A V_{Al} center in α-aluminium oxide in R-3c (charge +2, spin 3/2, about C1 symmetry, nucleus: O with 4 Al at 1.86 to 1.98 Å, 2.3 Å from the atom with the most spin) was studied in r2SCAN on HSE06 geometries (remark: a lower, rearranged state exists; the state is in doubt), where its ¹⁷O quadrupolar coupling constant CQ equals 2.97 MHz and its Voronoi atomic spin population ρ equals 0.132 electrons.
Within hybrid DFT (HSE06), interstitial H in monoclinic HfO2 in P21/c (charge 0, spin 1/2, about C1 symmetry, nucleus: O with 4 Hf at 2.14 to 2.26 Å, 2.47 Å from the atom with the most spin) (remark: this charge is never the stable one; the sign means little, as η is near 1) is found to have a ¹⁷O quadrupolar coupling constant CQ of 0.67 MHz and a ηQ of 0.93.
Within r2SCAN on HSE06 geometries, the H_{i}–As_{Si} complex in alpha-quartz silicon dioxide (charge +1, spin 1/2, about C1 symmetry, nucleus: O with 2 Si at 1.60 to 1.61 Å, 4.13 Å from the atom with the most spin) (remark: this charge is never the stable one) is found to have a ¹⁷O quadrupolar coupling constant CQ of -4.89 MHz and a Voronoi atomic spin population ρ of 0.016 electrons.
An Ag_{Ga} center in IGZO in P2/m (Ga and Zn ordered in rows, charge +1, spin 1/2, about Cs symmetry, nucleus: O with 1 Ga at 1.86 Å, 1 Ag at 2.00 Å and 1 Zn at 2.02 Å, 3.48 Å from the atom with the most spin, mean of 2 alike) was studied in PBEsol on HSE06 geometries (remark: the sign means little, as η is near 1), where its ¹⁷O quadrupolar coupling constant CQ equals 6.08 MHz.